Calculated properties

cubic Sc3HgN (space group #221); PBE; volume: 17.6 Å³ per atom